Calculated properties

- NTi (Fm-3m), V_Ti–Cl complex, Cl next to 6 N and 4 Ti, including the vacancy's formation, Cl taken from HCl with release of H2, removed Ti referred to the pure element: r2SCAN+rVV10 on rescaled r2SCAN geometries (remark: not checked against measurements) solution energy (without zero-point energy) 9.77 eV, solution energy (with zero-point energy from r2SCAN) 9.78 eV
- additional tin atom in the amorphous Al2O3 matrix, charge +1, Fermi level at mid-gap, mean over cells' lowest sites: PBEsol on r2SCAN geometries (remark: not checked against measurements; a learned potential made the glass) solution energy (against bulk Sn) 2.17 eV, solution energy (against a free Sn atom) -1.39 eV
- a-Nb2O5, one Ne atom, at one cell's lowest site, centred 2.77 Å from the nearest atom of the undisturbed glass, closest contact Ne to O 2.82 Å: rev-vdW-DF2 on r2SCAN+rVV10 geometries (remark: not checked against measurements; a learned potential made the glass) solution energy (from the free gas, negative if bound) -0.04 eV
- NiSi (Pnma), V_Ni–S complex, S next to 4 Si and 1 Ni, including the vacancy's formation, S taken from S2 gas, removed Ni referred to the pure element: r²SCAN (remark: not checked against measurements) solution energy (without zero-point energy) 2.97 eV, solution energy (with zero-point energy) 3.00 eV
- additional ruthenium atom in the amorphous Ta3N5 matrix, charge +1, Fermi level at mid-gap, mean over cells' lowest sites: r2SCAN+rVV10 on r2SCAN geometries (remark: not checked against measurements; a learned potential made the glass; charge or spin leaves the guest in some cells; the glass settled further in some cells) solution energy (against bulk Ru) -0.16 eV, solution energy (against a free Ru atom) -6.83 eV
- additional rhodium atom in the amorphous MoN matrix, relaxed from the largest voids, mean over sites: r²SCAN (remark: not checked against measurements; a learned potential made the glass; the glass settled further at some sites) solution energy (against bulk Rh) 0.82 eV
- NTi2 (P4_2/mnm), Ge replacing Ti (Ge(Ti)), rich limits set by the pure elements or spontaneous vacancies, ignoring other compounds: optB86b-vdW on r2SCAN geometries (remark: not checked against measurements) solution energy (Ti-rich, Ge from bulk Ge) 3.52 eV, solution energy (N-rich, Ge from bulk Ge) 1.34 eV
- Co dissolved interstitially in a-SiCN:H with 39% H, charge 0, mean over cells' lowest sites: PBEsol on r2SCAN geometries (remark: not checked against measurements; the glass is a bond-switching model; this method may prefer other sites) solution energy (against bulk Co) 2.33 eV, solution energy (against a free Co atom) -3.49 eV